DFT results

## vacancy-ordered double perovskite rubidium hexabromostannate(111) surface, 12.3 Å film
rSCAN results
remark: doubtful: it includes the strain energy of another functional's geometry
E_surf: 0.07 J/m^2

## NbWSe2Te2 in P-6m2, Sb_{Te} defect, 25% Sb
r2SCAN+rVV10 results
electronic density of states near the Fermi level (within about 0.4 eV): 0.386 states/eV per atom

## CdSb2(100) surface in Pna21, 17.0 Å film
GGA-PBE results
theoretical minimum direct energy gap: 0.836 eV

## MgCd2ZnS4 in Pm
GGA-PBEsol results
E_f: -0.87 eV/atom

## Nb2MnSi6 in C222
MACE-MPA-0 (machine-learned potential) results
bulk modulus B0: 185 GPa

## In3GaAl2N6 in P1, O_{N} defect (site 2 of 6), 1 in 12
r²SCAN results
unit cell dimension a: 3.305 angstrom
unit-cell parameter b: 5.416 angstrom
lattice parameter c: 8.931 angstrom
mean nearest-neighbor distance dNN of the dopant site: 1.824 angstrom
per-atom volume change ΔV/V0: 0.770 %

## La5Pb3 in P63/mcm
RPBE results
electronic density of states near the Fermi level (within about 0.4 eV): 1.067 states/eV per atom

## PbSnS2 in Amm2, 2D form, 5 layers
r2SCAN+rVV10 results
theoretical band gap: 0.00 eV
measured: bulk PbSnS2 (Pnma): optical gap 1.05 eV

## Sc2Ge2Se5 in P-3m1, 2D form, 1 layer
rev-vdW-DF2 results
ionisation energy: 6.06 eV

## MgZn2Te3 in Cm
HSE06@PBE results
theoretical maximum bandgap in the neighbourhood of the Fermi energy: 2.177 eV
theoretical occupied-unoccupied gap: 2.177 eV

## MgZn3O4(010) surface in Cm, 4.9 Å film
HSE06@PBE results
ionisation energy: 7.32 eV

## TiSn3S7Se in Cm, 2D form, 1 layer
PBE+D3(BJ) results
E_f: -0.60 eV/atom

## YBi2SbS6 in Cm, sheet, 2 layers
vdW-DF-cx results
remark: doubtful
ionisation energy: 5.76 eV

## rock-salt lead(II) telluride(110) surface in Fm-3m, 4.6 Å film
GGA-PBE results
electron affinity: 3.61 eV
measured: PbTe (cubic, Fm-3m): electron affinity 4.6 eV (298 K)

## Si5C(100) surface in I-4m2, 5.4 Å film, hydrogen-capped
GGA-PBE results
electron affinity: 3.83 eV

## α-iron(II) sulfate
revTPSS results
magnetic moment per atom: 0.67 μ_B/atom